Simulation summary

[LAK on r2SCAN geometries] glassy InGaZnO4, O atom (bonded to 1 In, 1 Ga and 2 Zn; 3.75 Å from the defect) at interstitial H (charge -1; as a hydroxyl; nearest metals Zn at 2.4 Å, Ga at 2.4 Å, Zn at 2.5 Å, In at 2.7 Å and In at 2.8 Å) (remark: such values missed their lab check; a learned potential made the glass; metals trap two of the electrons, and in HSE06 such forms are almost never as stable as charge +1): oxygen-17 quadrupolar coupling C_Q = -2.86 MHz